Simulation summary

Al4PAs2Sb in I-4 by PBEsol → direction-averaged hole mass mh (harmonic mean) 0.247 m_0, GH 37.61 GPa, E_VRH 95.67 GPa, c11 104.4 GPa, c12 52.65 GPa
ordered Mg₀.₂₅Zn₀.₇₅Se₀.₇₅Te₀.₂₅ in Pmm2 by r²SCAN → direction-averaged hole mass mh (harmonic mean) 0.349 m_0
CaAsPN₄ in Cc by optB88-vdW → direction-averaged hole mass mh (harmonic mean) 1.661 m_0
ordered GeS₀.₅Se₁.₅ in C2 by r2SCAN+D3(BJ)-ATM → direction-averaged hole mass mh (harmonic mean) 0.508 m_0
BaNbSbO₆ in Cm by HISS (remark: doubtful) → direction-averaged hole mass mh (harmonic mean) 2.981 m_0
Bi₃O₄Br in P4/mmm by BEEF-vdW → direction-averaged hole mass mh (harmonic mean) 3.108 m_0, GH 29.44 GPa, E_VRH 75.71 GPa, c11 130.6 GPa, c12 70.56 GPa
ordered Sr₀.₂₅Ca₀.₇₅S in R3̄m by r²SCAN → direction-averaged hole mass mh (harmonic mean) 0.536 m_0
LaHAt₂ in P6₃/mmc by TASK → direction-averaged hole mass mh (harmonic mean) 1.252 m_0
ordered Zn₀.₂₅Cd₀.₇₅Te₀.₇₅Se₀.₂₅ in R3m by HLE17 → direction-averaged hole mass mh (harmonic mean) 0.319 m_0
ordered Rb₀.₅Na₀.₅HI₂ in I222 by PBEsol → direction-averaged hole mass mh (harmonic mean) 0.735 m_0, GH 3.83 GPa, E_VRH 10.07 GPa, Poisson's ratio from the Hill-averaged bulk and shear moduli 0.315, longitudinal sound velocity vl (polycrystalline) 1.951 km/s
AuCuInGaTe₃Se in P1 by HSE06 → direction-averaged hole mass mh (harmonic mean) 0.162 m_0, mixing enthalpy with respect to I4̄ AuCuInGaTe₄ and I4̄ AuCuInGaSe₄ 8.621 meV/atom
Sr₆Sb₂AsBr₃ in C2/m by PBEsol → direction-averaged hole mass mh (harmonic mean) 0.473 m_0, GH 15.02 GPa, E_VRH 37.74 GPa, maximum zone-centre vibrational frequency of the computational cell 155.9 cm⁻¹, mixing enthalpy with respect to R3̄m Sr₂SbBr and R3̄m Sr₂AsBr 3.241 meV/atom, Poisson's ratio from the Hill-averaged bulk and shear moduli 0.257
ordered Rb₀.₇₅K₀.₂₅I in Cmmm by r²SCAN → direction-averaged hole mass mh (harmonic mean) 1.186 m_0
SrMg4SO4 in C2/m by PBEsol (remark: doubtful) → direction-averaged hole mass mh (harmonic mean) 0.651 m_0
PbHg₂S₃ in Cc by PBEsol → direction-averaged hole mass mh (harmonic mean) 0.939 m_0, GH 7.71 GPa, E_VRH 21.31 GPa, Poisson's ratio from the Hill-averaged bulk and shear moduli 0.382, longitudinal sound velocity vl (polycrystalline) 2.355 km/s, polycrystalline transverse sound velocity 1.030 km/s
ordered In₀.₂Ga₀.₈As₀.₂P₀.₈ in R3m by PBEsol → direction-averaged hole mass mh (harmonic mean) 0.191 m_0, GH 45.12 GPa, E_VRH 113.2 GPa, c11 143.3 GPa, c12 45.75 GPa